DFT-r2SCAN run on Mg-doped monoclinic ZrO2 (P21/c) with Mg on 3.12% of cation sites and charge-compensating vacancies on 1.56% of O sites, +3% biaxial strain relative to the polar phase's (111) plane, lowest-energy orientation for this phase, one Zr31MgO63 SQS cell (remark: not checked against measurements) finished: short lattice constant of the pseudocubic cell = 5.015 Å, b_pc (a_pc ≤ b_pc ≤ c_pc) = 5.185 Å, longest pseudocubic lattice parameter = 5.359 Å